We ran HSE06 on K2NbO6Ta (Cm) and found that its theoretical band gap is 3.53 eV. When KTa0.5Nb0.5O3 (alloy) is measured, the band gap is 3.6 eV.